Calculated properties

| Compound | Symmetry | Case | Functional | Remark | Result |
|---|---|---|---|---|---|
| low-density non-crystalline InGaZnO<sub>4</sub> (mass density 4.75 g/cm³) | - | O atom (bonded to 2 Ga and 1 Zn; 2.99 Å from the defect) at an O vacancy (charge +2; the missing O was bonded to 3 In and 1 Ga; nearest metals In at 2.4 Å, In at 2.6 Å, Ga at 2.7 Å, In at 3.0 Å and Zn at 3.6 Å) | HSE06 on r2SCAN geometries | such values missed their lab check; a learned potential made the glass; the structure isn't a minimum in HSE06; includes a lasting rearrangement of the glass | quadrupole coupling C_Q of ¹⁷O 4.89 MHz |
| α-quartz SiO2 | P3221 | Ga on Si's site next to N on O's site, charge 0, spin 1, about C1 symmetry, nucleus: Ga with 3 O at 1.76 to 1.77 Å and 1 N at 2.00 Å, part of the defect, 2.0 Å from the atom with the most spin | PBEsol on HSE06 geometries | the isotropic part lacks core polarization | isotropic ⁶⁹Ga hyperfine coupling a -48.3 MHz; axial ⁶⁹Ga hyperfine coupling b (A∥ = a + 2b) 1.13 MHz |